orthorhombic hafnia (HfO2) (Pca2_1, No. 29), La substitutional on Hf (La_Hf), charge 0, spin 1/2, about C1 symmetry, nucleus: O with 1 O at 2.08 Å and 4 Hf at 2.19 to 2.32 Å, 2.08 Å from the atom with the most spin by hybrid DFT (HSE06) (remark: a lower, rearranged state exists; the electron may be partly the host's own) => oxygen-17 hyperfine interaction tensor eigenvalue closest to zero -5.97 MHz, oxygen-17 hyperfine interaction tensor eigenvalue with the middle absolute value -6.37 MHz, oxygen-17 hyperfine interaction tensor eigenvalue farthest from zero -200 MHz, core spin-polarisation contribution to A_iso(¹⁷O) 55.3 MHz
corundum (aluminum oxide), Ag at an interstitial site (Ag_i), charge 0, spin 1/2, about C3 symmetry, nucleus: O with 4 Al at 1.86 to 1.99 Å, 3.39 Å from the atom with the most spin, mean of 3 alike by hybrid DFT (HSE06) (remark: this charge is never the stable one) => oxygen-17 hyperfine interaction tensor eigenvalue closest to zero -6.60 MHz, oxygen-17 hyperfine interaction tensor eigenvalue with the middle absolute value -6.62 MHz, oxygen-17 hyperfine interaction tensor eigenvalue farthest from zero -8.43 MHz, core spin-polarisation contribution to A_iso(¹⁷O) 0.10 MHz